Computed values

OFR2 predicts that Pd₅In (P4/mmm) has an average volume per atom of 15 Å3/atom.